DFT results

Within rev-vdW-DF2//r²SCAN+rVV10, the etch step (*O)2SiF2 + H2O(g) → (*O)SiF2(OH) + *OH (H2O breaking the Si-O back bond; once the site has reacted with 1 HF) on hydroxylated α-cristobalite SiO2(101) surface with a single-silanol density of 4.9 OH/nm² (A = 1.63 nm² per surface cell) (remark: r2SCAN+rVV10 missed its lab check on barriers; a higher saddle may lie on the way) is found to have a forward activation barrier starting from the adsorbed reactant of 1.32 eV, an E_TS relative to the separated reactants of 0.65 eV and an E_a,rev of 0.79 eV.
Within r²SCAN with semicore states, an O atom (bonded to 1 In, 1 Ga and 2 Zn at 1.86 to 2.22 Å) in amorphous phase of InGaZnO4 (3 K/ps quench) (quenched structure 5, no defects) (remark: such values missed their lab check; a learned potential made the glass) is found to have a C_Q (e²qQ/h) of ¹⁷O of 1.93 MHz.